Formula & System & Theory & Remark & Result \\
\hline
Mo(111) with subsurface interstitial H & energetically most favourable site 2.15–4.3 Å into the slab, at 1.9 H atoms per square nanometre & rev-vdW-DF2 & - & maximum displacement of the host atoms 0.11 Å; energy cost of distorting the host lattice 0.20 eV \\
subsurface sulfur occupying an interstitial position in Al-terminated Al3Ti(110) & energetically most favourable site 2.15–5 Å into the slab, at 1.4 S atoms per square nanometre & rev-vdW-DF2 & metastable, as a structure with a displaced host atom lies over 1 eV lower & maximum displacement of the host atoms 0.48 Å; energy cost of distorting the host lattice 2.31 eV \\
the transition state for diffusion of B into the Ru(10-11) surface & 1.5 B atoms/nm², between its most stable site up to 2.15 Å deep and that 2.15 to 4.3 Å deep & rev-vdW-DF2 & - & maximum displacement of the host atoms 0.38 Å; energy cost of distorting the host lattice 2.17 eV \\
saddle-point configuration for an inward O hop at the (Si,Ti)-terminated Ti5Si3(0001) surface & θ_O = 10.4 nm⁻² (5 atoms/cell), least-bound adatom between its lowest on-surface minimum and its lowest subsurface minimum at depth ≤ 2.15 Å, rest of the adlayer still adsorbed & rev-vdW-DF2 & the saddle leads to a state with another adatom moved & Δr_max of the host atoms (due to all O in the cell) 0.78 Å; total host strain energy E_strain from all O atoms in the cell 2.40 eV \\
atomic S on the W(100) surface & 1.2 S atoms/nm², most stable site & rev-vdW-DF2 & - & maximum displacement of the host atoms 0.40 Å; energy cost of distorting the host lattice 0.47 eV \\
saddle-point geometry for H migrating into the ferromagnetic Ni(111) surface & most weakly held atom of an adsorbed H layer, 14.7 atoms per nm² (7 per cell), remainder left on the surface, between the shallow (≤ 2.15 Å) and deeper (2.15–4.3 Å) minima, both lowest-energy sites & rev-vdW-DF2 & - & Δr_max of the host atoms (due to all H in the cell) 0.13 Å; total host strain energy E_strain from all H atoms in the cell 0.33 eV \\
Ta(110) with subsurface interstitial Cl & Cl areal density 1.6 nm⁻², energetically preferred site in the top 2.15 Å of the solid & rev-vdW-DF2 & a host atom moved far off its site & maximum displacement of the host atoms 1.27 Å; energy cost of distorting the host lattice 2.94 eV \\
atomic B on the Si-terminated hexagonal MoSi2(10-11) surface & boron coverage of 1.4 nm⁻², most stable position & rev-vdW-DF2 & - & maximum displacement of the host atoms 0.62 Å; energy cost of distorting the host lattice 0.75 eV \\
interstitial F in the subsurface of ferromagnetic Co(0001) & weakest-bound F at 10.5 atoms/nm² (5/cell), most stable site at 2.15–4.3 Å depth, others still adsorbed & rev-vdW-DF2 & metastable, as a structure with a displaced host atom lies lower & Δr_max of the host atoms (due to all F in the cell) 0.84 Å; total host strain energy E_strain from all F atoms in the cell 2.63 eV \\
saddle-point configuration for an inward F hop at the (Ni,Si)-terminated NiSi(010) surface & axes b < a < c, the most weakly bound atom of an adsorbed layer of 5.2 F atoms/nm² (3 per cell), with the others left on the surface, between its most stable site on the surface and that up to 2.15 Å deep & rev-vdW-DF2 & the saddle leads to a state with a displaced host atom & Δr_max of the host atoms (due to all F in the cell) 1.57 Å; total host strain energy E_strain from all F atoms in the cell 2.31 eV \\